DFT results

| crystal | case | method | remark | diffusion cross section at 100 eV [Å²] | diffusion cross section at 300 eV [Å²] | diffusion cross section at 1000 eV [Å²] | diffusion cross section at 3000 eV [Å²] |
|---|---|---|---|---|---|---|---|
| isolated neutral Cr–Ga atom pair | collision treated classically, repulsive wall only, lowest state found, as a function of relative translational energy | scalar-relativistic r2SCAN | not checked against measurements | 3.59 | 2.16 | 1.10 | 0.571 |
| isolated neutral Fe–Y atom pair | collision treated classically, repulsive wall only, lowest state found, as a function of relative translational energy | scalar-relativistic ωB97M-V | not checked against measurements | 3.57 | 2.33 | 1.34 | 0.688 |
| isolated neutral Mg–Tc atom pair | collision treated classically, repulsive wall only, lowest state found, as a function of relative translational energy | scalar-relativistic MP2 | not checked against measurements; less sure, as one determinant describes the pair poorly | 3.61 | 2.09 | 1.01 | 0.481 |
| isolated neutral Li–Te atom pair | collision treated classically, repulsive wall only, lowest state found, as a function of relative translational energy | scalar-relativistic MP2 | not checked against measurements | 2.26 | 1.20 | 0.501 | 0.200 |
| isolated neutral Zn–Pd atom pair | collision treated classically, repulsive wall only, lowest state found, as a function of relative translational energy | scalar-relativistic LDA | not checked against measurements | 4.21 | 2.67 | 1.45 | 0.791 |
| isolated neutral In–Au atom pair | collision treated classically, repulsive wall only, lowest state found, as a function of relative translational energy | scalar-relativistic LDA | not checked against measurements | 5.70 | 3.76 | 2.16 | 1.22 |
| an isolated pair of neutral As and Rb atoms | lowest electronic state found, classical scattering by the repulsive part of the potential, by centre-of-mass energy | scalar-relativistic r2SCAN | not checked against measurements | 4.52 | 2.71 | 1.45 | 0.760 |
| isolated neutral Ne–Sr atom pair | collision treated classically, repulsive wall only, lowest state found, as a function of relative translational energy | scalar-relativistic MP2 | not checked against measurements | 3.16 | 1.79 | 0.885 | 0.397 |
| isolated neutral Cl–Ag atom pair | collision treated classically, repulsive wall only, lowest state found, as a function of relative translational energy | scalar-relativistic LDA | not checked against measurements | 3.77 | 2.37 | 1.28 | 0.624 |
| isolated neutral Te–La atom pair | collision treated classically, repulsive wall only, lowest state found, as a function of relative translational energy | scalar-relativistic ωB97M-V | not checked against measurements | 6.44 | 3.96 | 2.16 | 1.14 |
| an isolated pair of neutral Ge and Lu atoms | lowest electronic state found, classical scattering by the repulsive part of the potential, by centre-of-mass energy | scalar-relativistic Hartree-Fock | not checked against measurements | 4.61 | 2.91 | 1.64 | 0.921 |
| an isolated pair of neutral Cl and Nb atoms | lowest electronic state found, classical scattering by the repulsive part of the potential, by centre-of-mass energy | scalar-relativistic MP2 | not checked against measurements; less sure, as one determinant describes the pair poorly | 3.97 | 2.42 | 1.21 | 0.581 |